- initially clean AlN(101̄0) after adsorption of 6.5 F atoms per nm², removal of one surface atom as AlF3(g), 0.93 nm² cell: r²SCAN+rVV10 (remark: not checked against measurements; a rebuilt layer, which a real surface needn't reach; an upper bound) removal energy at the easiest site found, with any ligands taken from the surface 7.57 eV
- initially clean InP(110) after adsorption of 10.9 F atoms per nm², removal of one surface atom as InF3(g), 1.47 nm² cell: RPBE//r²SCAN+rVV10 (remark: not checked against measurements; a rebuilt layer, which a real surface needn't reach; an upper bound) removal energy at the easiest site found, with any ligands taken from the surface 2.19 eV
- mixed H/Br-terminated Si(110), made from the one-H-per-top-Si-atom surface by replacing 4.8 H per nm² with Br, removal of one surface atom as SiBr2(g), 1.25 nm² cell: rev-vdW-DF2//r²SCAN+rVV10 (remark: not checked against measurements; an upper bound) removal energy at the easiest site found, with any ligands taken from the surface 4.64 eV
- Si₀.₅Ge₀.₅(100)(2×1) with one H on each dimer atom and 3.3 HCl per nm² adsorbed onto it, removal of one surface atom as SiCl4(g), 1.23 nm² cell: RPBE//r²SCAN+rVV10 (remark: not checked against measurements; a rebuilt layer, which a real surface needn't reach; an upper bound; one random arrangement of the alloy) removal energy at the easiest site found, with any ligands taken from the surface -0.50 eV
- initially bare Cu(110), after adsorbing 1.4 S per nm², removal of one surface atom as Cu(g), 0.72 nm² cell: RPBE//r²SCAN+rVV10 (remark: not checked against measurements; an upper bound) removal energy at the easiest site found, with any ligands taken from the surface 3.25 eV
- Ru(0001) surface carrying 1.3 adsorbed nitrogen atoms per nm², with no termination before adsorption, removal of one surface atom as Ru(g), 0.76 nm² cell: RPBE//r²SCAN+rVV10 (remark: not checked against measurements; an upper bound) removal energy at the easiest site found, with any ligands taken from the surface 7.78 eV
- Al(111) surface carrying 10.9 adsorbed oxygen atoms per nm², with no termination before adsorption, removal of one surface atom as AlO(g), 0.83 nm² cell: RPBE//r²SCAN+rVV10 (remark: not checked against measurements; an upper bound) removal energy at the easiest site found, with any ligands taken from the surface 5.66 eV
- TiO₂(101) (anatase, initially bare) after HCl adsorption to a surface coverage of 5.2 per square nanometer, removal of one surface atom as H2O(g), 1.16 nm² cell: HSE06//r²SCAN+rVV10 (remark: not checked against measurements; an upper bound) removal energy at the easiest site found, with any ligands taken from the surface 1.36 eV
- 4H-SiC(0001), with one H on each top Si atom, after adsorbing 6.1 O per nm², removal of one surface atom as SiO(g), 0.98 nm² cell: r²SCAN+rVV10 (remark: not checked against measurements; a rebuilt layer, which a real surface needn't reach; an upper bound; on the hexagonally stacked one of this polytype's two terraces; this coverage is unstable against its neighbours, or a lower structure was missed) removal energy at the easiest site found, with any ligands taken from the surface 9.71 eV
- initially clean TiN(100) after adsorption of 11.2 O atoms per nm², removal of one surface atom as Ti(g), 0.71 nm² cell: r²SCAN+rVV10 (remark: not checked against measurements; a rebuilt layer, which a real surface needn't reach; an upper bound; the slab may be too thin) removal energy at the easiest site found, with any ligands taken from the surface 13.12 eV
- originally adsorbate-free amorphous InGaZnO₄ following oxygen-to-chlorine exchange (7.7 O removed per nm², 2 Cl added per O removed), removal of one surface atom as InCl3(g), 1.16 nm² cell: HSE06//r²SCAN+rVV10 (remark: not checked against measurements; a rebuilt layer, which a real surface needn't reach; an upper bound; one patch of a glass that a learned potential made) removal energy at the easiest site found, with any ligands taken from the surface 0.77 eV
- O-covered diamond(100) at 7.9 O atoms/nm², starting from the clean (2×1) symmetric-dimer surface, removal of one surface atom as C(g), 1.01 nm² cell: r²SCAN+rVV10 (remark: not checked against measurements; a rebuilt layer, which a real surface needn't reach; an upper bound; its electronic state is in doubt; r2SCAN+rVV10's magnetism here may be an artefact) removal energy at the easiest site found, with any ligands taken from the surface 10.85 eV
- mixed H/I-terminated Ge(111), made from the one-H-per-top-Ge-atom surface by replacing 7.2 H per nm² with I, removal of one surface atom as GeI4(g), 1.25 nm² cell: r²SCAN+rVV10 (remark: not checked against measurements; an upper bound) removal energy at the easiest site found, with any ligands taken from the surface 4.99 eV
- rearranged form of amorphous Al2O3 with F, after adsorbing 3.6 HF per nm², removal of one surface atom as AlF3(g), 1.11 nm² cell: RPBE//r²SCAN+rVV10 (remark: not checked against measurements; a rebuilt layer, which a real surface needn't reach; an upper bound; one patch of a glass that a learned potential made) removal energy at the easiest site found, with any ligands taken from the surface 2.28 eV
- reconstructed hydroxylated hexagonal La₂O₃(0001) with OH groups after adsorption of 5.0 HCl/nm², removal of one surface atom as LaCl3(g), 1.20 nm² cell: rev-vdW-DF2//r²SCAN+rVV10 (remark: not checked against measurements; a rebuilt layer, which a real surface needn't reach; an upper bound) removal energy at the easiest site found, with any ligands taken from the surface 4.20 eV
- restructured clean m-HfO₂(001) after adsorption of 8.5 HCl molecules per nm², removal of one surface atom as HfCl4(g), 1.05 nm² cell: HSE06//r²SCAN+rVV10 (remark: not checked against measurements; a rebuilt layer, which a real surface needn't reach; an upper bound) removal energy at the easiest site found, with any ligands taken from the surface 1.51 eV
- surface-hydroxylated (111)-oriented MgO with 13.1 OH/nm² in bridging positions, modified by adsorption of 4.4 HF/nm², removal of one surface atom as MgF2(g), 0.92 nm² cell: RPBE//r²SCAN+rVV10 (remark: not checked against measurements; a rebuilt layer, which a real surface needn't reach; an upper bound) removal energy at the easiest site found, with any ligands taken from the surface 5.55 eV
- rearranged form of bare β-Si3N4(0001), after replacing 1.3 N per nm² by 3 Cl each, removal of one surface atom as SiCl4(g), 1.50 nm² cell: r²SCAN+rVV10 (remark: not checked against measurements; a rebuilt layer, which a real surface needn't reach; an upper bound) removal energy at the easiest site found, with any ligands taken from the surface 10.06 eV